Calculated properties

Compound	Case	Method	Remark	Minimum energy thermochemically required for the reaction at 0 K [eV]
the gas-phase dissociative ionization e⁻ + BrNO → NO + Br⁺ + 2 e⁻	-	r2SCAN-D4//ωB97X-D3(BJ)	not checked against measurements	13.33
electron-impact dissociative attachment of SiH2FBr gas forming SiH2Br and F⁻	-	B2GP-PLYP-D3(BJ)//ωB97X-D3(BJ)	not checked against measurements	3.11
the gas-phase dissociative electron attachment e⁻ + ZnF → Zn + F⁻	-	B2GP-PLYP-D3(BJ)//ωB97X-D3(BJ)	not checked against measurements	-0.43
gas-phase dissociative ionization e⁻ + SnCl4(py) → SnCl4 + pyridine⁺ + 2 e⁻	py: pyridine	PBE0-D3(BJ)//ωB97X-D3(BJ)	not checked against measurements	9.62